First-principles data

Task: estimate the PET-MAD, by classical dynamics at 300 K result for Al2Ba3Si3 (space group P-62m) (temperature: 800).
Answer: linear expansion coefficient α at room temperature from uMLIP molecular dynamics 12.9 ×10⁻⁶ K⁻¹